At the vdW-DF-cx level, a neutral Si antisite on the Cu site in Cu2BaSi (R-3m) (32-atom cell) shows an average DOS within approximately ±0.4 eV of the Fermi level of 0.412 states/eV per atom.
At the HSE06 level, Au substituting for Pt (9-fold site) in LaPt3B (P4mm) (5.56% Au) shows an average DOS within approximately ±0.4 eV of the Fermi level of 0.205 states/eV per atom.
At the HSE06 level, In2La6NF (Fm-3m) shows an average DOS within approximately ±0.4 eV of the Fermi level of 0.524 states/eV per atom.
At the r²SCAN level, C-site B in AlZr3C2 MAX phase (1 in 16) shows an average DOS within approximately ±0.4 eV of the Fermi level of 0.282 states/eV per atom.